Task: estimate the DFT (r2SCAN) result for Ag4P2Sr in R-3m.
Answer: lowest optical phonon at the zone centre (negative if imaginary) 37.38 cm⁻¹